Calculations on the initial uptake of Hf(NO3)4 after the inhibitor acetylacetone (enol) (100 Pa; a full layer wherever it stays) on clean (110) surface of tungsten in comparison with amorphous SiO<sub>2</sub> bearing 4.1 OH per square nanometer (precursor partial pressure 10 Pa) with transition-state theory on optB88-vdW//r²SCAN+rVV10 (no better than guessing on published processes) (remark: r2SCAN+rVV10 missed its lab check on sticking probabilities; first steps on ideal surfaces, not a film's selectivity; one patch of a glass that a learned potential made; the limits are for a further step that takes 1 s or no time; the slab has a lower form; this approach missed its lab check on selectivity; uptake on W(110) may be too high) yield a lower limit of log10 of the uptake rate on W(110) over that on SiO2 (150 °C) of 0.0 and a upper limit of log10 of the uptake rate on W(110) over that on SiO2 (150 °C) of 1.5.
With B3LYP-D4/C-PCM, we obtain for the aqueous cleavage of the Si-O bond of Si(OCH3)2(CH2OC(O)(CH2CH2CH3))-OCH3 by OH⁻ (3 further explicit waters, etchant at 1 mol/L, associative path) (remark: this method missed its lab check) a Gibbs energy rise at 25 °C (between the two points that set ωB97M-V's barrier) of 71.6 kJ/mol.
Calculations on a Ga atom (neighbours O at 1.82, 1.84 and 1.88 Å; nearest metal Ga at 2.58 Å; 1.98 Å from the defect) with the most spin in its sphere at an O vacancy (charge +1; the missing O was bonded to 3 Ga; nearest metals Ga at 1.8 Å, Ga at 2.0 Å, Ga at 2.4 Å, Ga at 2.8 Å and Zn at 3.4 Å) in amorphous InGaZnO4 (cooled at 3 K/ps) with HSE06 on r²SCAN geometries (remark: a learned potential made the glass; this form is never the stable one in HSE06) yield a net s spin on the atom (in its PAW sphere) of 0.083 electrons, a net p spin on the atom (in its PAW sphere) of 0.124 electrons and a net d spin on the atom (in its PAW sphere) of 0.013 electrons.
Calculations on a Ta interstitial (Ta<sub>i</sub>) in t-HfO<sub>2</sub> with r²SCAN with HSE06 band edges (remark: a lower state may be missing; an unsure finite-size correction) yield a zero phonon line (hole capture at charge +3) of 3.56 eV, a relaxation energy (hole capture at charge +3) of 0.72 eV, a mean phonon energy (hole capture at charge +3) of 60 meV, a lower bound on the Huang Rhys factor (hole capture at charge +3) of 11.9, a classical barrier to nonradiative capture (hole capture at charge +3) of 2.82 eV and an emission width at 300 K (hole capture at charge +3) of 0.54 eV.
With PBEsol ΔSCF on r²SCAN+rVV10 geometries, we obtain for a Hf atom (bonded to 4 Br, and to 4 Mo of the surface) of intact adsorbed HfBr4 on bare Mo(110) (coverage 0.89 per nm²) (remark: its lab check passed, but had no case like this; partly dissociated, with a bond stretched by over 18%; its calibration, in a metal, may not carry over; less sure for a transition metal in a compound) a core-level Hf 4f7/2 binding energy (from the Fermi level, calibrated to one measured line) of 15.10 eV.
Calculations on an isolated Cu adatom on Ru(0001) under 1.5% biaxial compressive strain with r²SCAN+rVV10 yield a distance to the nearest Ru atom (at its lowest site) of 2.50 Å, a height above the clean surface's outermost atom (at its lowest site) of 1.95 Å, a Bader charge (at its lowest site) of 0.09 e and a magnitude of its Hirshfeld spin moment (at its lowest site) of 0.00 μB.
Calculations on the reaction O-H* + MoO2Cl2 → O-MoO2Cl* + HCl at a full inhibitor layer of ethanol (bound by EtOH + OH* → C2H5O* + H2O; 3.4 per nm²) on OH-terminated amorphous SiO<sub>2</sub> (4.1 OH nm⁻²) (1.45 nm² surface unit cell, gas-phase pressure of 10 Pa) with transition-state theory on HSE06-D3(BJ)//r²SCAN+rVV10 (remark: not checked against measurements; one patch of a glass that a learned potential made; the slab has a lower form; with estimated vibrations) yield a log10 of the rate constant of the reaction from the adsorbed state in s⁻¹ (400 °C) of 2.3.
Calculations on W on Cu's site at the top of the slip by 1/2[1-10] on (110) in Cu in Fm-3m with PBEsol on r²SCAN geometries (remark: not checked against measurements) yield a segregation energy (on the site nearest the fault plane, negative if bound) of 0.168 eV and a segregation energy (on the lowest site near the fault, negative if bound) of -0.087 eV.
Calculations on the Au–B complex (AuSi–BSi) in Si (charge +1, spin 1/2, about C3v symmetry, nucleus: Si with 1 B at 2.06 Å and 3 Si at 2.38 to 2.39 Å, 2.06 Å from the atom with the most spin, mean of 3 alike) with PBEsol on HSE06 geometries (remark: sensitive to the k-mesh) yield a net spin on the atom (in its Voronoi cell) of 0.018 electrons.
Calculations on the Cl–vacancy complex (ClC–VSi) in 4H-SiC in P6<sub>3</sub>mc (4H polytype, charge +2, spin 3/2, on the hexagonal site of Si and the quasi-cubic site of C, about Cs symmetry, nucleus: C with 4 Si at 1.88 to 1.89 Å, 2.91 Å from the atom with the most spin, mean of 4 alike) with HSE06 (remark: a state with opposed spins is lower; the ground state is unsure) yield an isotropic ¹³C hyperfine coupling a of 6.18 MHz, an axial ¹³C hyperfine coupling b (A∥ = a + 2b) of 1.64 MHz, a net spin on the atom (in its Voronoi cell) of 0.044 electrons, a net s spin on the atom (in its PAW sphere) of 0.003 electrons and a net p spin on the atom (in its PAW sphere) of 0.025 electrons.
Calculations on the band of the C-H stretch of CH3 bonded to N (the higher in wavenumber of 2 such; 2 modes per cell) at the reacting site after the step Ge-H* + SiMe3(NMe2) → Ge-NMe2* + SiHMe3 on Ge(100)-(2×1), with one H on each dimer atom (1.3 nm² cell) with r²SCAN+rVV10 (remark: not checked against measurements; this method's intensities are noisy on Si and Ge, and weak ones by twofold or more; the product may have lower forms) yield an infrared intensity (per cell, field normal to the surface) of 28 km/mol.
Calculations on anatase TiO<sub>2</sub> co-doped with 1 Al substituting for Ti and 1 interstitial H per 16 formula units (lowest-energy config. found, stress σ = 0, s.g. P1) with r²SCAN+rVV10 (remark: not checked against measurements) yield a mean bond length of Ti of 1.943 Å, a shortest bond of Ti of 1.813 Å, an effective coordination number of Ti of 5.9, a largest displacement of Ti from its ideal site of 0.16 Å, a mean bond length of Al of 1.899 Å and a shortest bond of Al of 1.848 Å.
With spin-polarized r²SCAN+rVV10 on geometries relaxed without spin, we obtain for a short-circuited Pt(111)/wurtzite Al<sub>0.67</sub>Sc<sub>0.33</sub>N(0001)/Pt(111) capacitor (8 cation planes thick, ordered alloy with zigzag chains of the rarer cation, fcc Pt strained to fit the film, abrupt single-domain model, with Si in place of all the outermost cations at its top interface, at the top electrode) (remark: the same calculation in r2SCAN+rVV10 missed its lab check; an electrode reconstructed; includes any change in the interface's bonding) a change in the electron barrier on polarization switching (pointing away from the electrode minus toward it) of -0.70 eV.